ordered Ba$_3$Si$_{0.5}$Ge$_{0.5}$I$_2$ (Fdd2)
functional: HSE06@PBE
computed band gap: 0.70 eV

(10$\bar{1}$0)-oriented hexagonal H$_4$NF surface, 11.3 Å thick film
functional: PW91
computed band gap: 5.61 eV